{"formula": "GeIr₂O₅", "sg": "Cc", "xc": "r2SCAN meta-GGA", "volume [Å³ per atom]": 11}
{"formula": "SiY₄Zr", "sg": "Cm", "xc": "r2SCAN meta-GGA", "volume [Å³ per atom]": 29}
{"formula": "OSnSr", "sg": "P2₁/m", "xc": "r2SCAN meta-GGA", "volume [Å³ per atom]": 24}
{"formula": "Au₇Nb", "sg": "Pmmm", "xc": "r2SCAN meta-GGA", "volume [Å³ per atom]": 18}